Relaxed structures from a DFT study of N on Si's site near the interface of SiO2 on Si(001)

They can include metastable forms and reference structures, such as a clean host or a free molecule. Learned potentials proposed many of the starting structures, and made any amorphous part.

A periodic cell (H12NO172Si331, charge -1), relaxed in HSE06:
516
Lattice="12.1738 12.1738 0 -12.1738 12.1738 0 -0.3008 0.1299 29.8115" pbc="T T T"
O 0.915 20.503 0.042
Si -2.821 11.296 0.146
O 5.953 18.266 0.143
Si 9.353 11.243 0.16
O 5.67 6.413 0.317
O 3.836 13.48 0.274
O -8.368 13.633 0.276
Si 2.415 21.123 0.427
Si 2.452 8.575 0.459
O -1.762 10.142 0.514
Si -0.514 7.664 0.628
Si 2.308 12.946 0.587
Si -9.905 13.119 0.585
O -1.71 22.322 0.56
Si -0.28 3.918 0.74
Si -4.738 6.651 0.698
Si 7.129 10.537 0.728
Si -5.074 10.652 0.673
Si 5.302 14.061 0.738
Si -6.916 14.256 0.732
Si 4.468 17.732 0.66
Si -0.505 19.857 0.685
Si 4.156 5.878 0.758
Si -0.259 16.047 0.773
Si -4.899 18.911 0.764
Si -2.622 3.314 0.917
Si -2.638 15.502 0.928
O -2.305 12.541 1.019
O 9.827 12.538 0.988
N 2.959 7.096 1.316
Si 2.43 10.761 1.703
Si -9.839 10.993 1.708
Si 3.496 19.519 1.84
Si -4.984 8.64 1.946
Si -1.265 9.441 1.93
Si 1.105 2.453 1.967
Si -0.033 5.882 1.965
Si 6.13 12.244 1.98
Si -6.076 12.368 1.956
Si 1.135 14.529 1.962
Si -3.838 17.192 2.023
Si -0.089 18.029 2.003
Si -1.255 21.624 1.993
Si -3.75 5.006 2.052
Si 7.146 8.625 2.124
Si 4.823 15.904 2.074
Si -7.448 16.129 2.072
Si -2.518 13.606 2.245
Si 9.647 13.589 2.229
Si 2.014 6.732 2.862
Si 0.558 10.399 3.147
Si -6.856 8.025 3.246
Si 4.218 11.49 3.2
Si -7.985 11.586 3.16
Si 0.543 22.599 3.201
Si 2.92 3.155 3.319
Si 5.24 7.949 3.343
Si -3.131 9.112 3.337
Si 2.929 15.286 3.321
Si 1.752 18.812 3.276
Si -1.886 5.571 3.38
Si 9.056 9.113 3.39
Si -5.577 16.527 3.439
Si 6.651 16.469 3.411
Si -1.967 17.745 3.381
Si -0.594 1.786 3.451
Si -4.365 12.893 3.464
Si 7.82 12.866 3.473
Si -0.587 13.959 3.466
Si 1.285 8.518 4.401
Si 2.462 5.061 4.557
Si -6.167 6.193 4.638
Si -7.405 9.824 4.635
Si -8.613 13.417 4.568
Si 3.573 13.367 4.562
Si 1.15 20.728 4.567
Si -1.266 3.701 4.685
Si 6.089 6.257 4.719
Si -2.481 7.359 4.748
Si 4.862 9.776 4.698
Si -3.719 10.979 4.676
Si 8.472 10.981 4.72
Si -0.018 12.1 4.706
Si -1.303 15.871 4.685
Si 2.373 17.079 4.717
Si -0.03 24.303 4.739
Si -4.978 14.702 4.783
Si 7.227 14.677 4.798
Si -2.491 19.528 4.793
Si 0.604 4.4 5.938
Si -0.542 7.964 5.921
Si 4.25 5.563 6.008
Si -4.342 6.749 6.044
Si 2.984 9.173 5.955
Si -5.561 10.381 6.015
Si -1.882 11.558 6.034
Si -10.374 12.813 6.018
Si 1.798 12.784 6.014
Si -6.83 14.029 6.025
Si 5.353 14.013 6.024
Si 0.524 16.488 6.04
Si 4.213 17.71 6.031
Si -0.621 20.154 6.039
Si 2.953 21.347 5.982
Si -3.078 3.096 6.077
Si 6.641 10.405 6.078
Si 10.291 11.58 6.072
Si -3.105 15.264 6.077
Si -4.299 18.906 6.132
Si 1.186 2.53 7.306
Si -0.035 6.157 7.349
Si -3.723 4.921 7.405
Si 3.591 7.366 7.363
Si -4.942 8.567 7.398
Si 7.245 8.573 7.439
Si -1.229 9.739 7.358
Si -9.801 10.989 7.378
Si 2.378 10.964 7.369
Si -6.174 12.211 7.373
Si 6.024 12.23 7.412
Si -2.487 13.409 7.378
Si 9.696 13.432 7.404
Si 1.153 14.634 7.354
Si -7.389 15.88 7.365
Si 4.792 15.858 7.373
Si -0.047 18.314 7.399
Si 3.59 19.537 7.374
Si -1.273 21.942 7.43
Si -3.69 17.075 7.455
Si -0.635 1.91 8.704
Si -1.868 5.541 8.717
Si 1.778 6.74 8.729
Si -3.08 9.144 8.728
Si 0.553 10.401 8.742
Si -7.985 11.588 8.741
Si 4.19 11.585 8.74
Si -4.33 12.821 8.719
Si -0.667 14.039 8.732
Si -9.196 15.274 8.725
Si 2.968 15.26 8.727
Si -5.557 16.458 8.748
Si 6.619 16.458 8.746
Si 1.778 18.909 8.746
Si -6.759 7.945 8.757
Si 5.408 7.947 8.763
Si 7.855 12.847 8.753
Si -1.858 17.694 8.777
Si -3.102 21.332 8.794
Si 0.552 22.586 8.757
Si -1.252 3.718 10.087
Si 2.388 4.915 10.097
Si -2.509 7.314 10.111
Si 1.142 8.557 10.077
Si -7.37 9.774 10.1
Si 4.801 9.776 10.106
Si -3.705 10.997 10.065
Si 8.459 11.018 10.104
Si -0.062 12.232 10.099
Si -12.224 12.266 10.087
Si -8.599 13.437 10.077
Si 3.574 13.428 10.08
Si -4.927 14.641 10.099
Si 7.254 14.66 10.12
Si -1.244 15.863 10.117
Si 2.391 17.077 10.104
Si -6.17 18.276 10.125
Si 6.006 18.274 10.122
Si -2.51 19.485 10.142
Si 1.142 20.734 10.084
Si -0.676 7.936 11.441
Si -9.206 9.145 11.429
Si 2.964 9.147 11.43
Si -5.536 10.402 11.431
Si -1.9 11.634 11.438
Si 10.286 11.655 11.439
Si -6.767 14.029 11.431
Si 5.404 14.031 11.435
Si -3.085 3.126 11.456
Si 0.587 4.29 11.459
Si 4.185 5.503 11.507
Si -4.334 6.684 11.487
Si 6.625 10.409 11.45
Si 1.757 12.842 11.468
Si -10.411 12.85 11.467
Si -3.098 15.282 11.455
Si 0.595 16.45 11.475
Si 4.188 17.673 11.508
Si -4.342 18.857 11.501
Si -0.672 20.11 11.455
Si -1.327 9.775 12.749
Si -9.828 10.971 12.747
Si -1.32 21.961 12.747
Si -0.02 6.112 12.794
Si 3.544 7.354 12.839
Si -4.969 8.555 12.76
Si 7.201 8.558 12.77
Si 2.344 10.968 12.754
Si -6.158 12.227 12.803
Si 6.008 12.234 12.816
Si -2.485 13.475 12.808
Si 9.694 13.489 12.811
Si -7.358 15.819 12.836
Si 4.817 15.816 12.841
Si -0.017 18.28 12.8
Si 3.544 19.525 12.837
Si 1.199 2.495 12.878
Si -3.709 4.876 12.909
Si 1.205 14.657 12.889
Si -3.717 17.04 12.908
Si -6.784 7.984 14.137
Si 5.386 7.987 14.146
Si -3.173 9.208 14.094
Si 9.004 9.216 14.092
Si 0.513 10.327 14.074
Si -8.017 11.559 14.103
Si 4.151 11.563 14.116
Si -4.336 12.927 14.148
Si 0.519 22.503 14.073
Si -0.663 1.909 14.197
Si -1.801 5.519 14.174
Si 1.749 6.701 14.234
Si 7.838 12.933 14.15
Si -0.668 14.079 14.197
Si -1.806 17.688 14.171
Si 1.752 18.871 14.236
Si -9.114 15.193 14.277
Si 3.065 15.187 14.286
Si -5.588 16.402 14.267
Si 6.591 16.4 14.266
Si -2.447 7.413 15.409
Si -3.796 11.069 15.42
Si 8.381 11.074 15.421
Si -0.09 12.153 15.402
Si -2.448 19.587 15.402
Si -0.085 24.33 15.399
Si -6.189 6.169 15.464
Si 1.063 8.547 15.544
Si -7.391 9.787 15.516
Si 4.783 9.79 15.526
Si -6.192 18.344 15.471
Si 1.065 20.719 15.54
Si -1.242 3.714 15.622
Si 2.505 4.897 15.594
Si -8.571 13.273 15.607
Si 3.602 13.273 15.625
Si -1.243 15.887 15.623
Si 2.508 17.068 15.595
Si -5.023 14.568 15.737
Si 7.15 14.567 15.744
Si -4.224 6.6 16.623
Si -4.223 18.777 16.624
Si -1.882 11.434 16.703
Si 10.297 11.436 16.701
Si -9.326 9.348 16.797
Si 2.846 9.352 16.803
Si -5.731 10.927 16.751
Si 6.448 10.928 16.759
Si -10.384 12.269 16.786
Si 1.783 12.27 16.794
Si -3.281 3.563 16.868
Si 0.686 4.313 16.923
Si -0.917 8.46 16.863
Si -3.283 15.738 16.87
Si 0.687 16.489 16.923
Si -0.916 20.632 16.857
Si 4.314 5.573 16.997
Si -6.636 13.215 16.99
Si 5.538 13.213 17.011
Si 4.32 17.745 16.992
O -3.869 5.076 17.099
O -3.867 17.252 17.096
O -1.422 9.957 17.233
O -1.42 22.13 17.227
O -9.832 10.816 17.298
O 2.335 10.817 17.306
O 0.381 5.753 17.614
O 0.398 17.932 17.615
H -7.369 16.52 17.694
H 4.813 16.52 17.688
O -4.329 7.632 17.882
H -2.126 12.316 17.875
H 10.058 12.315 17.875
O -4.317 19.807 17.886
O 3.093 8.416 18.14
O -5.307 10.151 18.147
O 3.095 20.588 18.135
O 1.061 3.328 18.172
O 6.881 10.152 18.153
O -10.896 12.923 18.186
O 1.267 12.924 18.194
O 1.052 15.503 18.173
O -2.953 3.116 18.41
O -0.84 7.833 18.368
O -2.965 15.293 18.415
O -0.837 20.007 18.363
Si 4.157 7.29 18.643
Si 4.156 19.46 18.639
Si -0.487 6.341 18.838
Si -5.147 8.675 18.793
Si 7.035 8.674 18.796
Si -0.477 18.517 18.834
Si 1.585 2.074 19.038
O -1.83 5.476 19.008
O -6.627 8.055 18.963
O 5.553 8.056 18.953
Si 1.579 14.251 19.04
O -1.814 17.642 18.995
Si -7.571 13.492 19.208
Si 4.589 13.486 19.233
O -8.979 14.341 19.248
O 3.188 14.345 19.247
Si -2.52 4.143 19.593
Si -2.517 16.321 19.592
O -7.861 12 19.812
O 4.281 12.001 19.844
O 3.726 6.704 20.121
O 3.718 18.861 20.11
O 0.389 6.342 20.172
O -4.338 8.826 20.177
O 7.836 8.82 20.188
O -6.547 14.265 20.198
O 5.597 14.252 20.244
O 0.39 18.523 20.175
O 0.766 1.956 20.431
O 0.768 14.139 20.439
O -1.42 3.397 20.471
O -3.788 4.598 20.455
O -1.427 15.566 20.474
O -3.772 16.806 20.458
H -10.057 10.997 20.602
H 2.097 11 20.661
O -6.101 17.885 20.804
O 6.067 17.875 20.802
H 2.401 7.938 21.076
O 8.706 11.133 21.141
Si -8.721 11.368 21.06
Si 3.438 11.373 21.105
O -1.597 13.028 21.136
O 10.563 13.04 21.144
O -4.18 13.623 21.119
O 7.967 13.614 21.139
H 2.406 20.12 21.073
Si -0.653 2.183 21.172
O -3.48 11.131 21.161
Si -0.655 14.356 21.174
Si 4.7 6.336 21.386
Si 4.685 18.485 21.378
Si -4.921 4.894 21.54
Si -4.076 9.675 21.527
Si 8.108 9.683 21.527
Si -5.634 14.181 21.528
Si -4.911 17.082 21.541
Si 6.518 14.169 21.568
Si 0.523 6.95 21.656
O 1.709 8.037 21.736
O -7.983 10.064 21.669
O 4.19 10.076 21.707
Si -3.066 12.594 21.677
Si 9.097 12.594 21.68
Si 0.526 19.138 21.656
O 1.714 20.224 21.731
O -0.855 7.667 22.068
O -5.463 15.675 22.117
O 6.696 15.671 22.138
O -0.849 19.86 22.065
O -7.168 7.652 22.209
O 5.041 7.676 22.204
O -8.823 12.492 22.223
O 4.004 5.213 22.311
O -5.482 9.757 22.303
O 6.704 9.791 22.305
O 3.344 12.489 22.276
O 3.993 17.336 22.279
O -3.009 8.994 22.504
O -2.999 21.188 22.514
O 0.764 5.678 22.623
Si -6.973 9.213 22.584
Si 5.223 9.23 22.601
O 0.769 17.872 22.63
O -0.415 2.643 22.702
O -6.327 13.243 22.661
O 5.839 13.237 22.716
O -0.427 14.819 22.706
O -4.416 5.806 22.777
O -4.421 17.982 22.795
O -2.227 4.552 23.205
Si -1.809 8.225 23.227
Si -7.853 13.293 23.227
O -8.302 14.838 23.174
O -2.242 16.723 23.237
Si -1.799 20.411 23.231
O -3.112 12.684 23.291
O 9.036 12.665 23.296
Si 4.316 13.26 23.304
O 3.864 14.806 23.276
Si 3.856 4.214 23.577
Si 3.86 16.379 23.581
Si -1.187 3.494 23.841
Si -3.237 5.626 23.87
Si -1.185 15.672 23.854
Si -3.241 17.815 23.89
O -2.452 7.014 24.094
O -2.443 19.198 24.09
Si 1.056 5.304 24.157
O -0.947 9.155 24.236
O -7.231 9.399 24.178
O 4.984 9.391 24.201
Si 1.062 17.49 24.161
O 2.433 4.499 24.264
O 2.445 16.696 24.27
O -0.931 21.324 24.251
O -0.855 12.406 24.519
O 11.301 12.408 24.496
Si -2.31 13.093 24.624
Si 9.848 13.09 24.618
O -2.084 2.506 24.743
O -0.103 4.313 24.713
O -7.95 12.619 24.702
O -0.094 16.493 24.711
O -7.171 16.658 24.69
O 5.029 16.701 24.655
O 4.223 12.537 24.763
O -2.063 14.68 24.769
O 1.115 6.664 25.006
O -10.493 11.987 24.991
O 1.117 18.841 25.023
O 4.798 7.016 25.133
O 1.699 11.893 25.077
O 4.748 19.222 25.168
O -3.795 5.094 25.278
O -3.796 17.332 25.317
Si -6.791 8.504 25.461
Si 5.419 8.468 25.465
O -5.168 8.516 25.61
O 7.041 8.48 25.634
Si -11.962 12.143 25.648
Si 0.215 12.113 25.681
Si -1.052 9.356 25.85
Si -9.105 12.273 25.785
Si 4.902 5.587 25.873
Si 3.087 12.178 25.874
O -3.121 12.62 25.914
O 9.078 12.615 25.93
Si 4.914 17.777 25.858
Si -1.022 21.533 25.864
O -2.64 9.397 26.112
O -2.609 21.569 26.142
O -0.309 10.718 26.346
O -0.265 22.905 26.322
Si 1.069 7.35 26.466
O 2.213 8.492 26.527
Si 1.1 19.524 26.484
O 2.232 20.677 26.523
O 0.314 1.295 26.614
O -0.361 8.1 26.615
Si -4.157 9.274 26.633
Si 8.041 9.267 26.648
O 0.329 13.444 26.635
O -0.327 20.284 26.646
Si -4.453 5.063 26.748
O -9.271 13.568 26.749
O 6.255 17.907 26.73
O 3.625 5.237 26.774
O -4.741 10.772 26.828
O 7.438 10.764 26.798
O -8.903 11.001 26.754
O 2.923 13.497 26.805
Si -4.455 17.266 26.786
O 3.664 17.355 26.768
O -5.948 17.876 26.776
O 4.788 8.911 26.888
O -7.4 8.986 26.883
O 3.277 10.927 26.896
Si -3.916 12.111 27.205
Si 8.276 12.084 27.209
O -4.695 15.733 27.204
O 7.42 15.723 27.202
Si 3.301 9.362 27.343
Si -8.894 9.474 27.276
Si 1.576 14.042 27.529
Si -10.614 14.091 27.498
O 1.309 6.168 27.557
O 1.374 18.332 27.566
O 1.752 3.534 27.675
O 1.764 15.666 27.672
Si 2.438 5.018 27.841
O -3.494 5.882 27.763
O -4.917 13.232 27.775
O 7.29 13.213 27.78
Si 2.47 17.14 27.826
O -3.537 18.09 27.834
O -4.084 8.472 28.027
O 8.101 8.51 28.067
O -2.878 11.743 28.383
O 9.293 11.671 28.39
Si -4.897 14.71 28.43
Si 7.276 14.69 28.429
Si -3.501 7.159 28.792
O 3.052 9.049 28.925
O -9.208 9.375 28.86
O 1.299 13.305 28.943
O -10.881 13.36 28.916
Si -3.571 19.364 28.875
H -0.198 4.235 29.131
H -6.149 10.556 29.236
O -6.296 14.835 29.249
H -0.177 16.427 29.172
O 3.098 5.276 29.291
O -1.98 7.441 29.317
H 6.037 10.442 29.3
O 5.886 14.746 29.269
O 3.153 17.345 29.279
O -3.633 14.983 29.386
O 8.543 15.019 29.364
O -2.043 19.618 29.44
O 0.587 8.434 29.798
